First-principles data

rSCAN run on titanium tin selenide TiSnSe4 (P-3m1), neutral tin vacancy, supercell size: 24 atoms finished: density of electronic states g(E) within roughly 0.4 eV on either side of the Fermi level = 0.521 states/eV per atom
optB88-vdW run on iridium sulfide IrS2 (Pa-3), antimony dopant on an iridium site, 12.5% Sb doping finished: density of electronic states g(E) within roughly 0.4 eV on either side of the Fermi level = 0.634 states/eV per atom
r2SCAN+SOC run on NbMoN2 (Pmm2), W substituting for Nb, 1 in 8 finished: density of electronic states g(E) within roughly 0.4 eV on either side of the Fermi level = 0.404 states/eV per atom
PBEsol run on B2 IrAl (Pm-3m), neutral aluminum-on-iridium antisite defect, supercell size: 64 atoms (remark: doubtful) finished: density of electronic states g(E) within roughly 0.4 eV on either side of the Fermi level = 0.253 states/eV per atom
LDA run on TaWMo (I4mm), Nb substituting for Ta, 1 in 9 finished: density of electronic states g(E) within roughly 0.4 eV on either side of the Fermi level = 0.471 states/eV per atom
SCAN run on TiWAl6 intermetallic (C2/m), neutral carbon interstitial, supercell size: 24 atoms finished: density of electronic states g(E) within roughly 0.4 eV on either side of the Fermi level = 0.288 states/eV per atom
r2SCAN run on copper chromium sulfide CuCr2S4 (I41/amd), neutral copper-on-chromium antisite defect, supercell size: 28 atoms finished: density of electronic states g(E) within roughly 0.4 eV on either side of the Fermi level = 0.377 states/eV per atom, spin polarization near the Fermi level = 43.82 %, total spin magnetic moment of the cell = 15.99 Bohr magnetons, maximum site-projected spin moment = 2.593 Bohr magnetons
AM05 run on CSi3 (P3m1), neutral silicon vacancy (next to 1 C), supercell size: 36 atoms finished: density of electronic states g(E) within roughly 0.4 eV on either side of the Fermi level = 0.157 states/eV per atom
vdW-DF-cx run on titanium niobium molybdenum nitride TiNb2MoN4 (P-3m1) finished: density of electronic states g(E) within roughly 0.4 eV on either side of the Fermi level = 0.380 states/eV per atom
PBE+D3(BJ) run on Hf4S2Se3Te3 (P3m1), neutral selenium vacancy (site 2 of 3), supercell size: 36 atoms finished: density of electronic states g(E) within roughly 0.4 eV on either side of the Fermi level = 0.295 states/eV per atom
PBEsol run on CsCl-type LaMg finished: density of electronic states g(E) within roughly 0.4 eV on either side of the Fermi level = 1.036 states/eV per atom
PBE run on lead titanium tantalum oxide Pb2TiTaO6 (P4/mmm) finished: density of electronic states g(E) within roughly 0.4 eV on either side of the Fermi level = 0.297 states/eV per atom
r2SCAN run on tungsten molybdenum carbide WMoC (Pnc2), fluorine dopant on a carbon site (next to 4 Mo and 2 W), 25% F doping finished: density of electronic states g(E) within roughly 0.4 eV on either side of the Fermi level = 0.574 states/eV per atom
r2SCAN run on tungsten vanadium carbide WVC2 (Pmm2) finished: density of electronic states g(E) within roughly 0.4 eV on either side of the Fermi level = 0.651 states/eV per atom
PBE run on hafnium titanium molybdenum nitride HfTiMoN3 (Pm) finished: density of electronic states g(E) within roughly 0.4 eV on either side of the Fermi level = 0.352 states/eV per atom
WC run on TaIrCo2 intermetallic (P4/mmm), titanium dopant on a tantalum site, 12.5% Ti doping finished: density of electronic states g(E) within roughly 0.4 eV on either side of the Fermi level = 0.871 states/eV per atom
r2SCAN run on Ti4CN3 (Cmmm), neutral N vacancy (site 1 of 2), 32-atom cell finished: density of electronic states g(E) within roughly 0.4 eV on either side of the Fermi level = 0.352 states/eV per atom
PBEsol run on Sn4Ge5Si5 (P1) finished: density of electronic states g(E) within roughly 0.4 eV on either side of the Fermi level = 0.051 states/eV per atom
PBEsol run on strontium titanium ruthenium oxide Sr3Ti2RuO9 (P-3m1) finished: density of electronic states g(E) within roughly 0.4 eV on either side of the Fermi level = 0.211 states/eV per atom, spin polarization near the Fermi level = -44.06 %, G_Hill = 106.7 GPa, Hill-averaged Young's modulus = 269.5 GPa, C11 = 327.3 GPa, C12 = 116.1 GPa
optB88-vdW run on ordered W0.5Mo0.5Te2, sheet finished: density of electronic states g(E) within roughly 0.4 eV on either side of the Fermi level = 0.256 states/eV per atom
r2SCAN run on calcium nickel zinc phosphide CaNiZnP2 (I-4m2) finished: density of electronic states g(E) within roughly 0.4 eV on either side of the Fermi level = 0.400 states/eV per atom
r2SCAN run on LaRu3GeSi (P-6c2), arsenic dopant on a germanium site, 16.7% As doping finished: density of electronic states g(E) within roughly 0.4 eV on either side of the Fermi level = 0.749 states/eV per atom
r2SCAN+rVV10 run on TaSnS3Se (Pm) finished: density of electronic states g(E) within roughly 0.4 eV on either side of the Fermi level = 0.309 states/eV per atom
PBE run on Ba3CaRu2O9 (P-3m1), neutral Ru vacancy, 30-atom cell finished: density of electronic states g(E) within roughly 0.4 eV on either side of the Fermi level = 0.611 states/eV per atom
PBE run on LiAg2 intermetallic (P-3m1) finished: density of electronic states g(E) within roughly 0.4 eV on either side of the Fermi level = 0.278 states/eV per atom
PBEsol run on thorium aluminum carbide ThAl4C4 (I4/m), neutral thorium-on-aluminum antisite defect, supercell size: 27 atoms finished: density of electronic states g(E) within roughly 0.4 eV on either side of the Fermi level = 0.124 states/eV per atom
PBE run on aurostibite (AuSb2), lead dopant on an antimony site, 1 out of 16 finished: density of electronic states g(E) within roughly 0.4 eV on either side of the Fermi level = 0.446 states/eV per atom
PBE run on 1T'-TaTe2 (C2/m), neutral oxygen interstitial, supercell size: 27 atoms finished: density of electronic states g(E) within roughly 0.4 eV on either side of the Fermi level = 0.379 states/eV per atom
PBE run on tantalum niobium silicide Ta2NbSi6 (C222) finished: density of electronic states g(E) within roughly 0.4 eV on either side of the Fermi level = 0.315 states/eV per atom, mixing energy relative to TaSi2 and NbSi2 in the P6222 structure = -1.272 meV per atom
LDA run on linnaeite (Co3S4) finished: density of electronic states g(E) within roughly 0.4 eV on either side of the Fermi level = 0.622 states/eV per atom
PBEsol run on Ti3Co intermetallic (Pm-3m) finished: density of electronic states g(E) within roughly 0.4 eV on either side of the Fermi level = 1.666 states/eV per atom, highest zone-center phonon frequency of the computed cell = 312.4 cm⁻¹
r2SCAN run on Zr6CO (P312) finished: density of electronic states g(E) within roughly 0.4 eV on either side of the Fermi level = 0.659 states/eV per atom, mixing energy relative to Zr3O and Zr3C in the P6322 structure = -30.26 meV per atom